First-principles data

We ran PBE on Au2Ba (10-11) (space group P6/mmm) and found that its surface energy σ is 0.42 J m⁻².
We ran r2SCAN+rVV10 on CdLa2Se4 (001) (space group I-42d) (remark: perhaps lowered by a distortion) and found that its surface energy σ is 0.67 J m⁻².
When the (0001) surface of OsPt3B (space group P-3m1) is calculated with r2SCAN, the surface energy σ is 1.72 J m⁻².
When the (111) surface of B2 TiRu (space group Pm-3m) is calculated with r2SCAN+rVV10, the surface energy σ is 3.44 J m⁻².
We ran r2SCAN on C15 Ir2Sr (111) and found that its surface energy σ is 1.27 J m⁻².
When BeRh3Pa (110) (space group Pm-3m) is calculated with r2SCAN, the surface energy σ is 1.57 J m⁻².
We ran r2SCAN+rVV10 on PdScAs (10-12) (space group P6_3mc) and found that its surface energy σ is 1.42 J m⁻².
We ran r2SCAN on the (111) surface of TiFeRuSi (space group F-43m) (no spin) (remark: may be polar) and found that its surface energy σ is 3.29 J m⁻².